First-principles data

## Zn3InGaO6 (R3m)
r2SCAN meta-GGA results
density: 6.13 g/cm3
signed distance to the hull of all other phases (positive above): 14 meV atom⁻¹
cohesive energy Ec: 4.22 eV/atom

## CoCs2Se2 (#72)
r2SCAN+rVV10 results
density: 4.68 g/cm3
signed distance to the hull of all other phases (positive above): -42 meV atom⁻¹
cohesive energy Ec: 3.41 eV/atom

## SrVMnB6 (Imm2)
r2SCAN meta-GGA results
density: 4.86 g/cm3
signed distance to the hull of all other phases (positive above): 118 meV atom⁻¹
cohesive energy Ec: 5.67 eV/atom
DOS(EF): 0.33 per eV per atom

## pyrite-type PtAs2
r2SCAN meta-GGA results
density: 10.56 g/cm3
signed distance to the hull of all other phases (positive above): -328 meV atom⁻¹
cohesive energy Ec: 4.40 eV/atom
observed: density 10.5 g/cm³ (sperrylite, mineral, specific gravity)

## Si4B2O11 (#5)
r2SCAN+rVV10 results
density: 2.29 g/cm3
cohesive energy Ec: 6.56 eV/atom

## NpCuKS3 (#63)
r2SCAN meta-GGA results
density: 5.07 g/cm3
cohesive energy Ec: 4.54 eV/atom

## AgCs2Br4 (#123)
r2SCAN+rVV10 results
density: 3.95 g/cm3
signed distance to the hull of all other phases (positive above): 75 meV atom⁻¹
cohesive energy Ec: 2.82 eV/atom

## NbTeIBr2 (#13)
r2SCAN+rVV10 results
density: 5.25 g/cm3
signed distance to the hull of all other phases (positive above): -3 meV atom⁻¹
cohesive energy Ec: 3.53 eV/atom

## MgBe4CN2 (R-3m)
r2SCAN meta-GGA results
density: 2.86 g/cm3
signed distance to the hull of all other phases (positive above): 13 meV atom⁻¹
cohesive energy Ec: 5.12 eV/atom

## BeLiKF4 (#173)
r2SCAN meta-GGA results
density: 2.32 g/cm3
signed distance to the hull of all other phases (positive above): -1 meV atom⁻¹
cohesive energy Ec: 4.72 eV/atom

## Na5AuSb2 (P63/mmc), no spin
r2SCAN meta-GGA results
density: 3.96 g/cm3
cohesive energy Ec: 2.28 eV/atom

## WMnNdO6 (#4)
r2SCAN+U results
density: 6.92 g/cm3
signed distance to the hull of all other phases (positive above): 58 meV atom⁻¹

## AgP2O6 (#26)
r2SCAN meta-GGA results
density: 2.73 g/cm3
cohesive energy Ec: 4.72 eV/atom

## Ti2Sr4Ge3O10 (#12)
r2SCAN meta-GGA results
density: 5.44 g/cm3
signed distance to the hull of all other phases (positive above): 170 meV atom⁻¹
cohesive energy Ec: 5.64 eV/atom
DOS(EF): 0.08 per eV per atom

## PtFeSr2O6 (#99)
r2SCAN+U results
density: 7.09 g/cm3
DOS(EF): 0.307 per eV per atom

## CuLi2F5 (#15)
r2SCAN meta-GGA results
density: 3.40 g/cm3
cohesive energy Ec: 3.84 eV/atom

## Tc3VO8Cl4 (#6)
r2SCAN+rVV10 results
density: 3.20 g/cm3
cohesive energy Ec: 4.85 eV/atom
DOS(EF): 0.315 per eV per atom

## FeBaBO4 (#149)
r2SCAN+U results
density: 4.75 g/cm3

## Mn2Ni3Ca2O12 (#12)
r2SCAN+U results
density: 4.29 g/cm3
signed distance to the hull of all other phases (positive above): 41 meV atom⁻¹

## HgGeB2O6 (I212121)
DFT (PBE) results
density: 1.81 g/cm3
cohesive energy Ec: 5.21 eV/atom

## Mo2BC (Cmcm)
r2SCAN meta-GGA results
density: 8.63 g/cm3
signed distance to the hull of all other phases (positive above): 63 meV atom⁻¹
cohesive energy Ec: 6.55 eV/atom
DOS(EF): 0.36 per eV per atom
observed: density 8.74 g/cm³ (from unit cell)

## Sr2CoIrO6 (P-1)
r2SCAN+U results
density: 6.89 g/cm3
signed distance to the hull of all other phases (positive above): 39 meV atom⁻¹
DOS(EF): 0.12 per eV per atom

## NiRb2O3 (#12)
r2SCAN+U results
density: 4.03 g/cm3
signed distance to the hull of all other phases (positive above): 62 meV atom⁻¹

## Fe2CaO2Se2 (#14)
r2SCAN meta-GGA results
density: 4.15 g/cm3
cohesive energy Ec: 4.68 eV/atom